First-principles data

Crystal; Method; Trap depth of the first electron [eV]; Vertical excitation energy of the first trapped electron to the conduction band edge [eV]; Defect correlation energy U [eV]
fourfold vacancy beside La in polar HfO2 at Δμ(O) = −2 eV; VASP (HSE06 single points, Freysoldt); 2.11; 3.41; 0.379